Computed values

Formula, Space group, System, Theory, Remark, Highest-frequency Γ mode without LO–TO splitting [cm^-1]
MgCd2S2Te, P3m1, -, SevenNet-l3i5 (machine-learned potential), without LO-TO splitting, 284
Sb3AlSe2S2Te2, Cm, -, rVV10, without LO-TO splitting, 310
Sc2InGa2N5, C2/m, -, DFT (PBEsol), without LO-TO splitting, 645
VTe2, P-3m1, -, BEEF-vdW, doubtful: it relaxed to a cell whose proportions differ from the given one's by over 8%; without LO-TO splitting, 260
ordered Mo0.5W0.5Al2, Cmmm, -, PET-MAD-S 1.6 (machine-learned potential), without LO-TO splitting, 358
Ga2Si2O7, C2/m, -, DFT (PBEsol), without LO-TO splitting, 1192
La2Fe2O3S2, I4/mmm, -, r2SCAN meta-GGA, without LO-TO splitting, 506
Sc2As, P4/nmm, -, DFT-LDA, without LO-TO splitting, 293
BaAgGa3, I-4m2, -, r2SCAN meta-GGA, without LO-TO splitting, 166
BiCuO4, Cmmm, +1% biaxial strain in the (001) plane, DFT (PBEsol), without LO-TO splitting, 570
SO2Cl2 (sulfuryl chloride), Fdd2, -, rVV10, without LO-TO splitting, 1332
CaRu2SiP, I4mm, -, DFT (PBEsol), without LO-TO splitting, 387
ordered Cd0.75Zn0.25Te, R3m, -, DFT (PBEsol), without LO-TO splitting, 182
Cs2BaZn2Se3S, Cm, -, DFT (PBEsol), without LO-TO splitting, 261
L12 TiPd3, Pm-3m, "+3% uniaxial strain along [111], other dimensions held", DFT (PBEsol), without LO-TO splitting, 219
TiNBr (titanium nitride bromide), R-3m, "-3% uniaxial strain along [11-20], other dimensions held", r²SCAN+D3(BJ), without LO-TO splitting, 629